First-principles data

[rev-vdW-DF2] the reaction CH2C(O)CHCC* → CHC(O)CHCC* + H* on Rh(100) (remark: not checked against measurements): reaction energy with each species adsorbed separately = 0.37 eV
[PBE0-D3(BJ)/SMD//B3LYP-D4] hydrolysis of the Ta–O bond in the Ta2O5 cluster model TaO(OH)2-OTaO(OH)2 by H2O in aqueous solution, hydrolysis in pure water, 2 additional explicit water molecules (remark: this method missed its lab check; rough, as its top isn't a saddle; the metal has fewer neighbors than in many solids, so may react far more easily than its film; the metal may hold too few waters; ωB97M-V's barriers on metals are below measured ones; forms with a further bridge, which can be much lower, were left out): overall free-energy barrier ΔG‡ (25 °C, largest climb from the reactants or any earlier minimum) = 47.4 kJ mol⁻¹, log10(k_Eyring/s⁻¹) per bond at 25 °C in pure water = 4.5
[DFT-r2SCAN] Ba+W co-substituted HfO2 with the tetragonal P42/nmc structure (cation-site fractions: 6.25% Ba, 6.25% W), σ = 0, single SQS configuration, Hf28Ba2W2O64 (remark: not checked against measurements; the tetragonal cell is distorted, and is tetragonal only on average): pseudocubic lattice parameter, shortest axis = 5.135 Å, middle pseudocubic lattice parameter = 5.149 Å, long-axis lattice parameter of the pseudocubic cell = 5.226 Å
[r2SCAN+rVV10] MoCl5 adsorption on clean P6_3mc ZnO(10-10), molecular adsorption, coverage 0.75 nm⁻² (remark: a bond of the surface opens): net Bader charge of the adsorbate = -0.36 e, VL shift upon adsorption = 0.64 eV, absolute Hirshfeld spin moment of the adsorbate = 0.93 Bohr magnetons
[ωB97X-D3(BJ)] gaseous Co(tBu-dad)2⁻, triplet, anion of: bis(1,4-di-tert-butyl-1,4-diazabutadiene)cobalt: zero-point energy correction = 15.672 eV
[ωB97X-D3(BJ)] reactant complex of the gas-phase protolysis Ti(N(CH3)2)2Cl2 + CH3OH → Ti(N(CH3)2)2(CH3O)Cl + HCl, 2S+1 = 1: ΔS with respect to the free reactants at 298 K and 1 bar = -167.9 J/(mol K), total Hirshfeld charge of the reactant 1 fragment = -0.17 e
[DFT-r2SCAN] amorphous indium zinc oxide with an atomic In:Zn ratio of 1:3, In atom (neighbours O at 2.10, 2.19, 2.20, 2.21 and 2.37 Å; nearest metal Zn at 3.02 Å; 2.1 Å from the defect) at an O vacancy holding one H (charge 0; as H on metal; the missing O was bonded to 1 In and 3 Zn; nearest metals Zn at 1.6 Å, In at 2.1 Å, Zn at 2.1 Å, Zn at 2.1 Å and Zn at 3.1 Å) (remark: not checked against measurements; a learned potential made the glass; it may ionize in a larger cell; this method's Ga and In couplings were 30 to 70% too small in two measured radicals; the isotropic part lacks core polarization; this form is never the stable one in HSE06): Fermi contact term for ¹¹⁵In = 898 MHz, ¹¹⁵In A-tensor principal value (smallest by absolute value) = 871 MHz, principal hyperfine parameter Aii of ¹¹⁵In (second largest in magnitude) = 874 MHz, largest-magnitude principal value of the ¹¹⁵In hyperfine tensor = 951 MHz
[DD-PBE0 on HSE06 geometries] diamond (carbon), S–Mg complex (S_{C}–Mg_{C}), charge +1, spin 1/2, about C3v symmetry, nucleus: C with 4 C at 1.50 to 1.55 Å, 2.4 Å from the atom with the most spin, mean of 3 alike: isotropic HFCC for ¹³C = 5.40 MHz, anisotropic ¹³C HFC A_aniso (A∥ = A_iso + 2A_aniso) = 1.56 MHz, N↑ − N↓ in the atom's Voronoi cell = 0.010 electrons
[rev-vdW-DF2] O2 adsorbed on the (111) face of iridium already covered with 1.9 cyclopentadienyl ligands per square nanometer, 1.61 nm² surface supercell (remark: this method missed its lab check on clean surfaces; an adsorbed state may be short-lived; the layer has a lower arrangement that the search missed): adsorption energy, with more negative values meaning stronger binding = -1.69 eV
[PBEsol on r2SCAN geometries] titanium in place of an niobium atom in amorphous Ni60Nb40, averaged over sites (remark: the same calculation in r2SCAN missed its lab check; a learned potential made the glass; only 2 sites gave a value; sites were chosen for an easy hop of the host's atom): Ea(vacancy hop) − Ea(Nb self-hop), from barrier difference minus vacancy binding = -0.27 eV
[r2SCAN+rVV10 on rescaled r2SCAN geometries] ZrSi2 (zirconium disilicide) (Cmcm), B in an interstitial position, kick-out configuration with B on the Si site, in equilibrium with 1 bar B2H6 and 1 bar H2, provided no compound precipitates (remark: not checked against measurements): log10 of the equilibrium concentration of dissolved B in atoms per host atom at 100 °C = -25.5, log10 of the equilibrium concentration of dissolved B in atoms per host atom at 400 °C = -11.9, log10 of the equilibrium concentration of dissolved B in atoms per host atom at 800 °C = -5.5
[DFT-r2SCAN] RuAl (ruthenium aluminide) (Pm-3m), Os substituting for Ru (remark: not checked against measurements): defect formation energy of dissolved Os, chemical potentials fixed by bulk Os and bulk Ru = 0.54 eV
[optB88-vdW//rev-vdW-DF2] reaction CH3CH2I* → CH2CH2I* + H* on Ru(0001) precovered with 1.3 hfac per nm², 1.59 nm² cell, hfac: hexafluoroacetylacetonate (remark: the same calculation in rev-vdW-DF2 missed its lab check on clean surfaces' barriers; a reactant or product has no intact minimum; further bonds break past the saddle): activation energy from the adsorbed reactant = 0.25 eV
[ωB97X-D3(BJ)] transition state of the gas-phase oxidative addition Rh(acac) + HF → RhH(acac)F, singlet path; acac: acetylacetonate: imaginary-mode wavenumber (magnitude) = 1069 cm^-1, total Hirshfeld charge of the reactant 1 fragment = 0.22 e
[DFT-r2SCAN] amorphous In-Ga-Zn oxide (In:Ga:Zn = 1:2:1), O atom (bonded to 1 In, 1 Ga and 2 Zn; 3.86 Å from the defect) at interstitial H (charge +1; as a hydroxyl; nearest metals Ga at 2.5 Å, Ga at 2.5 Å, Zn at 2.9 Å, In at 3.0 Å and In at 4.0 Å) (remark: not checked against measurements; a learned potential made the glass; includes a lasting rearrangement of the glass; without the cell's charged background, about 0.2 eV higher per unit of positive charge; with the core hole its sign may differ): initial-state ΔBE(O 1s) vs. the O mean in the defect-free film = 0.07 eV, initial-state O 1s core-level binding energy shift relative to the same atom in the defect-free structure = 0.09 eV
[HSE06-D3(BJ)//r2SCAN+rVV10] α-cristobalite SiO2(101) with 4.9 NH2 per nm², etch step (*O)3Si(NH2) + HF(g) → (*O)3SiF + NH3(g) (HF replacing NH2, with a neighbouring group of the surface as the proton's relay), 1.63 nm² cell (remark: r2SCAN+rVV10 missed its lab check on barriers; the surface is metastable, as it has a lower form): E(TS) − E(adsorbed reactants) = 1.30 eV, transition-state energy relative to the separated reactants = 0.64 eV, reverse barrier from the adsorbed products = 1.69 eV
[RPBE on r2SCAN+rVV10 geometries] single Cd atom on free-standing ML 1H-MoSe2 with one empty Se column (remark: not checked against measurements; assumes that the spin changes freely): out-of-plane migration barrier through the layer from the landing site = 2.51 eV
[harmonic transition-state theory on rev-vdW-DF2] reaction Si2Cl6* → 2 SiCl3* on Si-terminated tetragonal MoSi2(112) precovered with 3.0 (Cp) per nm², 1.65 nm² surface supercell (remark: this method missed its lab check on clean surfaces' barriers; the surface itself rearranges; the layer rearranges into a higher form than its reference, and a lower one may exist; the search may have missed a lower arrangement of the layer; DFT didn't follow the whole path; may be too fast, as any rise to the separated fragments isn't counted; further bonds break past the saddle): log10 kf(200 °C) in s⁻¹ = -8.9, log10 kf(300 °C) in s⁻¹ = -5.3, log10 kf(400 °C) in s⁻¹ = -2.7, log10 of the reactive uptake coefficient at 300 °C, excluding site blocking by the layer = -17.3
[PBE0-D3(BJ) on r2SCAN+rVV10 geometries] amorphous SiOCN containing 11 atomic percent hydrogen (modeled as Si40O40N18C10H14), reaction Si-C + HCl → Si-Cl + H-C of one molecule with one Si-C bond, at one 1.98 Å bond picked for a low product, with the attacked Si bonded to 2 O, 1 N and 1 C, and the leaving C to 2 H and 2 Si at angles of 97°, 109° and 140° to the bond (remark: the glass is a bond-switching model): theoretical zone-center band gap of the bare supercell before adding the molecule = 6.46 eV, theoretical zone-center band gap of the supercell with the intact molecule next to the reaction site = 6.48 eV, theoretical gamma-point energy gap of the simulation cell at the TS geometry = 6.24 eV, theoretical Γ-point electronic gap of the cell in the reaction's final state = 6.56 eV
[RPBE on rescaled r2SCAN geometries] Ta2C (tantalum hemicarbide) (P-3m1), N hopping between interstitial positions (remark: not checked against measurements): migration energy Em within the (001) plane excluding ZPE = 2.33 eV, energy barrier to diffusion parallel to the (001) plane with zero-point vibrational energy from r2SCAN = 2.32 eV
[r2SCAN on HSE06 geometries] wurtzite gallium(III) nitride (P63mc), Sn–Ca complex (Sn_{Ga}–Ca_{Ga}), charge +1, spin 1/2, about C1 symmetry, nucleus: Ga with 4 N at 1.92 to 1.95 Å, 1.95 Å from the atom with the most spin (remark: the isotropic part lacks core polarization; in a test radical the isotropic part was over 25% off the all-electron value): isotropic hyperfine parameter a(⁶⁹Ga) = -90.4 MHz, ⁶⁹Ga anisotropic hyperfine parameter b (A∥ = a + 2b) = 2.05 MHz
[ωB97X-D3(BJ)] gaseous Sc(NH2)(NEtMe)2, name: amidobis(ethylmethylamido)scandium: shortest centre–ligand Sc–N bond distance = 1.994 Å, longest Sc–N distance from the central atom to a ligand = 2.012 Å, smallest angle between two Sc–N bonds at the same Sc atom = 117 deg, maximum bond angle θ(N-Sc-N) = 123 deg
[r2SCAN ΔSCF on r2SCAN+rVV10 geometries] clean m-HfO2(-111), surface Hf atom (bonded to 6 O, and to F of the adsorbate; 0.9 Å below the adsorbate-free surface's top heavy atom) beside intact adsorbed ClF3, areal coverage of 0.76 per square nanometer (remark: its lab check passed, but had no case like this; at best metastable, as a reacted form is lower; less sure for a transition metal in a compound): Hf 4f7/2 chemical shift referenced to the substrate's own Hf 4f7/2 line = -0.04 eV, Hf 4f7/2 BE shift from the substrate line (initial-state part only) = -0.21 eV, relaxation contribution to the Hf 4f7/2 chemical shift with respect to the substrate peak = 0.17 eV
[r2SCAN-D4//ωB97X-D3(BJ)] the gas-phase dissociative ionization e⁻ + CoFCl(tmeda) → CoCl(tmeda)⁺ + F + 2 e⁻, tmeda: tetramethylethylenediamine (remark: not checked against measurements): thermodynamic threshold energy at 0 K = 10.58 eV
[r2SCAN ΔSCF] amorphous mixed oxide of indium, gallium and zinc in the atomic proportions 1:1:2, nearest metal to an H on metal at interstitial H (charge -1) (remark: not checked against measurements; a learned potential made the glass; without the cell's charged background, about 0.2 eV higher per unit of positive charge; some sites include a lasting rearrangement of the glass; most sites probably have a lower form): mean shift in Ga 2p core-electron binding energy (ΔCEBE) across 9 sites where the atom is gallium, measured from that element's average in the defect-free film = -0.12 eV, Ga 2p binding energy minus its mean value in the defect-free film (minimum over 9 Ga sites) = -0.34 eV, highest Ga 2p core-level shift among 9 Ga sites, relative to the mean Ga 2p binding energy of the defect-free film = 0.22 eV, mean Ga 2p binding-energy shift of the 4 sites coordinated by 3 O and 1 H, referenced to the mean for Ga in the defect-free film = -0.13 eV, mean Ga 2p binding-energy shift of the 4 sites coordinated by 4 O and 1 H, referenced to the mean for Ga in the defect-free film = -0.11 eV, mean shift in Zn 2p core-electron binding energy (ΔCEBE) across 22 sites where the atom is zinc, measured from that element's average in the defect-free film = -0.05 eV
[DFT-r2SCAN] amorphous mixed oxide of indium, gallium and zinc in the atomic proportions 2:1:1, Zn atom (bonded to 4 O; 3.61 Å from the defect) at an O vacancy (charge +2; the missing O was bonded to 3 In and 1 Ga; nearest metals In at 2.2 Å, In at 2.3 Å, Ga at 2.4 Å, In at 2.5 Å and In at 3.3 Å) (remark: not checked against measurements; a learned potential made the glass; without the cell's charged background, about 0.2 eV higher per unit of positive charge; with the core hole its sign may differ): initial-state ΔBE(Zn 1s) vs. the Zn mean in the defect-free film = -0.17 eV, initial-state Zn 1s core-level binding energy shift relative to the same atom in the defect-free structure = 0.26 eV
[r2SCAN+rVV10] substitutional Te on the Se sublattice next to an adjacent V_Se in the same Se sublayer of unsupported monolayer 2H-WSe2: q at EF = E_VBM + Eg/2 = 0.00 e
[rev-vdW-DF2] clean monoclinic ZrO2(-111), ordered monolayer of the thiol C11H22S (R-SH → RS* + H*, R = undec-10-enyl, H* on a surface anion), areal density 2.25 nm⁻², 1-molecule supercell (remark: this kind of calculation missed its lab check): height of the monolayer's topmost atom above that of the uncoated surface, excluding hydrogen atoms = 6.2 Å
[r2SCAN ΔSCF] amorphous Ga-Zn oxide (Ga:Zn = 1:2), O atom (neighbours Zn at 1.91 Å (which has 4 O), Zn at 1.92 Å (4 O), Zn at 1.99 Å (4 O), Zn at 2.05 Å (4 O); 3.51 Å from the defect) at an O vacancy holding one H (charge +1; as H on metal; the missing O was bonded to 1 Ga and 3 Zn; nearest metals Ga at 1.8 Å, Zn at 2.0 Å, Zn at 2.3 Å, Zn at 3.1 Å and Ga at 3.4 Å) (remark: not checked against measurements; a learned potential made the glass; includes a lasting rearrangement of the glass; without the cell's charged background, about 0.2 eV higher per unit of positive charge): ΔBE(O 1s) relative to the O mean in the defect-free film = -0.01 eV
[transition-state theory on PBEsol with r2SCAN+rVV10's prefactor] lone Al adatom on 3% biaxially compressed Cu(111) (remark: not checked against measurements; only a scale, as the barrier is under 3 kT): hopping rate per path in the easiest direction at 25 °C = 5e+11 s⁻¹, hopping rate per path in the easiest direction at 100 °C = 6.9e+11 s⁻¹, hopping rate per path in the easiest direction at 250 °C = 1e+12 s⁻¹, hopping rate per path in the easiest direction at 400 °C = 1.2e+12 s⁻¹
[transition-state theory on RPBE//r2SCAN+rVV10] H-covered (000-1) surface of InN, reaction NH2(g) + H* → NH3(g) (abstraction by a radical) at a surface N atom, H coverage of 3/4 monolayer, surface supercell of 1.30 nm² (remark: r2SCAN+rVV10 missed its lab check on barriers; the barrier may be largely the molecule's release from another site): log10 of the reaction rate per free site in s⁻¹ from the gas at 1 Torr and 400 °C = 2.5, log10 of the reaction rate per free site in s⁻¹ from the gas at 1 Torr and 550 °C = 2.7, log10 of the reaction rate per free site in s⁻¹ from the gas at 1 Torr and 700 °C = 2.9
[RPBE] single Ga adatom on clean TiN(100) (remark: the same calculation in r2SCAN+rVV10 missed its lab check on metal adatoms; the program warned about an electronic state): adsorption energy referenced to the isolated gas-phase atom (negative if bound) = -1.529 eV